Calculated properties

hafnium niobium carbide Hf3NbC4 (space group R-3m) by r2SCAN -> atomic volume 12 Å^3/atom
orthorhombic CaF2, F vacancy, crystallographic site 4c, frac. coords. [0.48, 0.25, 0.84] by r2SCAN with HSE06 band edges -> emission linewidth at room temperature for hole capture by the 0 charge state 0.79 eV